Formula  Space group  Case  Method  Remark  Result
Nb2W5  R-3m  under biaxial strain of +1% in the (0001) plane  DFT-r2SCAN  -  calculated bandgap 0.00 eV
VGe  P2_13  using the TaGe cell parameters  DFT-PBEsol  -  electron-phonon mass enhancement parameter λ 0.432; electron mean free path at 300 K 3.174 nm
Hf2SnSb3  P-4m2  under biaxial strain of +1.5% in the (100) plane  TPSS  -  electronic DOS in a window of about ±0.2 eV centered on the Fermi energy 0.380 states/eV per atom
Mg3BeS4  R-3m  -  PET-MAD-S 1.6 (machine-learned potential)  without LO-TO splitting  highest optical phonon frequency at Γ 490 cm⁻¹